Computed values

r2SCAN+rVV10 run on ZnTe(110)/PbSe(110) interface finished: W_sep = 0.787 J m⁻², shortest interatomic distance across the interface = 2.46 Å, interface dipole = 0.622 eV
r2SCAN+rVV10 run on Li3TaO4(001)/AuI(001) interface finished: W_sep = 0.291 J m⁻², shortest interatomic distance across the interface = 3.28 Å, interface dipole = 0.0962 eV
r2SCAN+rVV10 run on NaI(100)/PbTe(100) interface finished: W_sep = 0.451 J m⁻², shortest interatomic distance across the interface = 3.24 Å, interface dipole = -0.443 eV
r2SCAN+rVV10 run on Ti(0001)/BaTi2O5(001) interface (remark: this method failed a lab check: work of separation) finished: W_sep = 1.63 J m⁻²
r2SCAN+rVV10 run on LiOH(001)/CdCN2(01-12) interface finished: W_sep = 0.358 J m⁻², shortest interatomic distance across the interface = 1.96 Å, interface dipole = -1.57 eV
r2SCAN+rVV10 run on hexagonal BN(0001)/AlN(10-10) interface finished: W_sep = 0.521 J m⁻², shortest interatomic distance across the interface = 1.64 Å, interface dipole = -0.0889 eV
r2SCAN+rVV10 run on ZnF2(110)/cubic ZnS(110) interface finished: W_sep = 0.763 J m⁻², shortest interatomic distance across the interface = 1.93 Å, interface dipole = 0.507 eV
r2SCAN+rVV10 run on Fm-3m Rh(110) on P42/mnm SnO2(100) (remark: this method failed a lab check: work of separation) finished: W_sep = 1.96 J m⁻²